Formula & Symmetry & Case & Functional & Remark & Result \\
\hline
potassium cyanide & Pmmn, no. 59 & p-type carriers & HSE06 + SOC & - & Seebeck coefficient (1e+18 cm⁻³ doping, 300 K) 661 uV/K; Seebeck coefficient (1e+19 cm⁻³ doping, 300 K) 463 uV/K; Seebeck coefficient (1e+20 cm⁻³ doping, 300 K) 269 uV/K; Seebeck coefficient (1e+21 cm⁻³ doping, 300 K) 108 uV/K \\
Pd2Zn & Pnma & - & r2SCAN meta-GGA & - & a-axis resistivity at 300 K 5.4 μΩ·cm; b-axis resistivity at 300 K 8.3 μΩ·cm; c-axis resistivity at 300 K 5.0 μΩ·cm \\
LaCuMgSe$_3$ & P2$_1$/m, no. 11 & - & HSE06 + SOC & - & intrinsic thermopower at 900 K with a scattering rate proportional to the density of states -751 uV/K \\
BaSr2As2 & P-3m1 & - & r2SCAN+rVV10 and r2SCAN & - & strongest infrared line wavenumber 158 cm^-1; intensity of the strongest IR band 599 km/mol; total IR intensity 1104 km/mol; highest longitudinal-optic (LO) polar mode frequency 198 cm^-1 \\
WAl$_{12}$ & Im$\bar{3}$, no. 204 & - & r2SCAN meta-GGA & without LO-TO splitting & highest Γ-point phonon frequency 384 cm^-1 \\
La$_2$GaN$_3$ & C2/c, no. 15 & p-type carriers & r2SCAN + SOC & - & Seebeck coefficient (1e+18 cm⁻³ doping, 600 K) 709 uV/K; Seebeck coefficient (1e+19 cm⁻³ doping, 600 K) 511 uV/K; Seebeck coefficient (1e+20 cm⁻³ doping, 600 K) 316 uV/K; Seebeck coefficient (1e+21 cm⁻³ doping, 600 K) 141 uV/K \\
ZnBeTe2 & Pmn21 & - & r2SCAN+rVV10 and r2SCAN & - & hole polaron coupling constant (Froehlich alpha) 0.417; polaron binding energy E$_p$ (holes) 14 meV; m$_{pol}$ (holes) 0.43 m_0; mean polar LO phonon energy 34 meV \\
Zr$_2$Co$_2$In & P4/mbm, no. 127 & - & r2SCAN meta-GGA & - & (s$_{11}$ + s$_{12}$) at T = 0 K 5.18 1/TPa; s$_{13}$(0 K) -2.61 1/TPa; s$_{33}$(0 K) 8.32 1/TPa \\